Computed values

Crystal & Space group & Case & Method & Result \\
\hline
MgPb3S4 & C2/m & - & PET-OMat-S (machine-learned potential) & atomic volume 24.8 Å^3/atom \\
ordered HgS0.25Te0.75 & Cm & same cell size and shape as Cd4STe3 & sX-LDA & calculated electronic band gap 0.00 eV \\